r2SCAN meta-GGA run on Sn substituting for Al at the Σ3 (111)[1-10] symmetric tilt grain boundary in CsCl-type NiAl, 7.04 solute atoms per nm² finished: shortest Sn-Ni contact = 2.67 Å, shortest Sn-Al contact = 3.11 Å, tin solute charge by Bader partitioning = 0.32 e, increase in normal expansion over the pure, solute-free grain boundary = 0.36 Å